Simulation summary

At the r2SCAN meta-GGA level, orthorhombic FeNiSi (No. 62) shows a volume of 11.4 Å³/atom.
According to HSE06 hybrid DFT, rhombohedral Ca4ZnSe5 (No. 160) has a calculated least direct gap of 2.51 eV and a calculated band gap with spin-orbit coupling of 2.38 eV.
According to r²SCAN+rVV10, monoclinic Fe(SCN)2 (No. 12) has a shear modulus of 13 GPa and a Young's modulus of 34 GPa.
According to r²SCAN+rVV10, the (010) facet of monoclinic RuAuSb6 (No. 12) has a work function of 4.64 eV.
At the r2SCAN meta-GGA level, BeZnSi2As4 (I-4) (remark: no self-trapped carrier was found) shows a hole self-trapping energy of 0.00 eV.
At the r2SCAN meta-GGA level, a neutral nitrogen-site vacancy in orthorhombic Hf3AsN (No. 63) shows a change of the net moment by a vacancy of 0.00 μB.
According to BEEF-vdW, on RPBE's structures, the (001) facet of tetragonal WSi (No. 129) has an adsorption energy of CO by BEEF-vdW of -0.59 eV.
According to HSE06 hybrid DFT, monoclinic NaLa2TaO6 (No. 14) has a calculated least direct gap of 5.85 eV.
At the the study of a defect (r²SCAN, against HSE06's band edges, with one trapped carrier's self-interaction removed) level, a lithium interstitial in cubic Mg3HgS4 (No. 215) shows a defect's formation energy in mid-gap, under the growth that favours it of 0.24 eV and an interstitial's formation energy in mid-gap, from its element of -1.79 eV.
According to r²SCAN+rVV10, the (100) facet of orthorhombic PdAsS (No. 60) has a semilocal electron affinity of 4.89 eV and a semilocal ionisation energy of 5.73 eV.
At the r²SCAN+rVV10 level, the (01-13) facet of trigonal Bi4As2S3 (No. 164) (against: CdTe) shows a semilocal ionisation energy of 4.84 eV and a semilocal electron affinity of 4.10 eV.
According to r2SCAN meta-GGA, YPd (Pm-3m) has a density of 7.58 g/cm³, an energy above competing phases of 34 meV/atom, a cohesive energy of 5.00 eV/atom and a states at Fermi level of 0.56 per eV per atom.
According to rev-vdW-DF2, Ho2Te5 (Cmcm) has a mean surface energy of the equilibrium shape of 0.34 J/m², a share of the equilibrium shape on its main form of face of 54 %, a flatness of the equilibrium shape of 2.58, an elongation of the equilibrium shape of 1.01, a sphericity of the equilibrium shape of 0.79 and a formation energy of a 5 nm particle of -0.938 eV per atom.
At the PBE0 level, TiSnF6 (Fm-3m) shows a calculated band gap of 4.94 eV.
At the HSE06 hybrid DFT level, cubic Cd4TeS3 (No. 215) shows a calculated least direct gap of 1.64 eV.
At the r²SCAN+rVV10 level, a neutral Te vacancy in BaCuSiTe3 (Pc) (Te-rich) shows a formation energy of 1.91 eV.